First-principles data

YMoO3 (Pnma), (100) surface, 11.8 Å film
functional: HSE06
remark: not the ground state
E_vac − E_VBM: 3.71 eV

Zr3Pd4 (R-3), Cu substituting for Pd (site 2 of 3), 1 in 16
functional: PBEsol
substitutional energy: 1.17 eV

orthorhombic distrontium copper trioxide (Immm), vanadium at the Sr position, on 1 of 10 sublattice sites
functional: vdW-DF-C09
total spin magnetic moment of the cell: 0.001 μB
maximum local spin moment: 0.001 μB

MnSe (P4/nmm), In substituting for Mn, 1 in 16
functional: r²SCAN+rVV10
density of electronic states g(E) within roughly 0.4 eV on either side of the Fermi level: 0.311 states/eV per atom
electron spin polarization in an energy window around EF: -18.22 %
total spin magnetic moment of the cell: 5.313 μB
maximum local spin moment: 4.116 μB

orthorhombic Ni5SnSe2 (Fmmm)
functional: vdW-DF-cx
density of electronic states g(E) within roughly 0.4 eV on either side of the Fermi level: 0.621 states/eV per atom

Dion–Jacobson phase CsSr2Nb3O10, Va_O[0] center (5-fold site), simulation box of 32 atoms
functional: r2SCAN
mean outward displacement of first-shell atoms from the defect site: 0.457 Å
maximum host-atom displacement Δr_max: 0.457 Å

rhombohedral Ba8Ir4CuAu3 (R3m)
functional: PET-OMat-S (machine-learned potential)
mean atomic volume: 38.8 Å^3/atom

tetragonal RuIr4 (I4/m), (110) slab, 12.8 Å thick film
functional: HSE06
remark: doubtful: it includes the strain energy of another functional's geometry
surface energy σ: 3.66 J/m2

Ti5PtZn2 (C2/m), Ga substituting for Zn, 1 in 8
functional: HSE06
density of electronic states g(E) within roughly 0.4 eV on either side of the Fermi level: 0.695 states/eV per atom

hexagonal HfIrIn (P-62m), (10-10) slab, 15.5 Å thick film
functional: vdW-DF3-opt1
density of electronic states g(E) within roughly 0.2 eV on either side of the Fermi level: 0.583 states/eV per atom

tetragonal Hf2CoN2 (I4/mmm), (001) slab, 17.4 Å thick film
functional: PBEsol
surface energy σ: 1.69 J/m2

Co10Ni3Pt3 (Imm2)
functional: PBEsol
density of electronic states g(E) within roughly 0.4 eV on either side of the Fermi level: 1.114 states/eV per atom
electron spin polarization in an energy window around EF: -60.39 %
maximum local spin moment: 1.725 μB
energy relative to the composition-weighted average of Co5Pt3 and Co5Ni3 in their Cmmm forms: 3.804 meV/atom

hexagonal Ta4GaGeC2 (P-6m2), (11-20) slab, 4.7 Å thick film
functional: r2SCAN
remark: doubtful: the k-mesh, or the interpolation on it, may be too coarse
WF: 4.03 eV

tetragonal TiTa2Fe3 (P4/mmm), Cu_Fe center (14-fold site), on 1 of 12 sublattice sites
functional: r2SCAN
remark: doubtful
substitutional energy: 0.48 eV

orthorhombic BaSrGe3 (Cmcm)
functional: PET-OMAD-S (machine-learned potential)
bulk modulus B0: 40 GPa

trigonal W3VS5Se3 (P3m1), Va_S[0] center (site 5 of 5), simulation box of 36 atoms
functional: r2SCAN
density of electronic states g(E) within roughly 0.4 eV on either side of the Fermi level: 0.122 states/eV per atom
electron spin polarization in an energy window around EF: -34.54 %
total spin magnetic moment of the cell: 2.88 μB
maximum local spin moment: 0.962 μB